Crystal  Symmetry  System  Method  Remark  Result
HfSSe  -  2D form, +0.8% uniaxial strain along a shortest lattice vector  PBE  doubtful  mean electron mass 0.36 electron masses
NbSiC2  P63mc  at 12 GPa  PBE  -  lattice constant a 3.166 Å; lattice constant c 10.82 Å; density 5.126 g/cm³; mean distance to the nearest neighbour 1.928 Å; shortest distance from Nb to its first shell of neighbours 2.022 Å; longest distance from Nb to its first shell of neighbours 2.161 Å
orthorhombic CsSbI4  Cmmm  -  r²SCAN  -  volume 54.8 Å³ per atom
HfZrCN  P4/mmm  -  MS2  -  density of states within about 0.2 eV of the Fermi level 0.225 states/eV per atom; mean Fermi velocity 8.899 10⁵ m/s